First-principles data

According to r2SCAN+SOC, Pd3PtS4 [P4_2/m] (remark: The undoped crystal's own electrons and holes change the coefficient by 10 μV/K or more up to 10¹⁹ per cm³ at 300 K, up to 10²⁰ at 600 K and up to 10²⁰ at 900 K, and the second set's often at heavier doping and lower temperature too. Those values, of which some even have their sign reversed, hang on the gap, and on giving electrons and holes the same relaxation time. r2SCAN usually makes a gap too narrow. HSE06 gives these bands a gap of 0.76 eV) has an a-axis Seebeck coefficient α_a (undoped, T = 300 K) of -222 μV K⁻¹, an a-axis Seebeck coefficient α_a (undoped, T = 600 K) of -192 μV K⁻¹, an a-axis Seebeck coefficient α_a (undoped, T = 900 K) of -194 μV K⁻¹, a Seebeck coefficient S_c of the undoped material at room temperature of 225 μV K⁻¹, a Seebeck coefficient S_c of the undoped material at 600 K of 165 μV K⁻¹ and a Seebeck coefficient S_c of the undoped material at 900 K of 110 μV K⁻¹. According to r2SCAN, NaAgO [I4/mmm] (at 300 K) has an a-axis lattice thermal conductivity of 4.8 W m⁻¹ K⁻¹, a b-axis lattice thermal conductivity of 4.8 W m⁻¹ K⁻¹ and a κ_lat (c axis) of 5.6 W m⁻¹ K⁻¹. At the r2SCAN level, ordered CuIn0.5Al0.5Se1.5S0.5 [P1] (remark: signs depend on the cell's orientation) shows a piezoelectric tensor component e21 of 0.00 C m⁻², a piezoelectric tensor component e22 of -0.01 C m⁻², a piezoelectric tensor component e23 of -0.03 C m⁻², a piezoelectric tensor component e24 of 0.01 C m⁻², a piezoelectric tensor component e25 of 0.13 C m⁻² and a piezoelectric tensor component e26 of 0.03 C m⁻². At the r2SCAN level, GaGeO3 [P-31m] (at 600 K) shows a grain-interior phonon thermal conductivity parallel to a at 100 nm grain size of 7.9 W m⁻¹ K⁻¹, a lattice contribution to the thermal conductivity along b within one grain of size 100 nm of 7.9 W m⁻¹ K⁻¹ and a κ_L along c in a single 100 nm grain of 3.6 W m⁻¹ K⁻¹.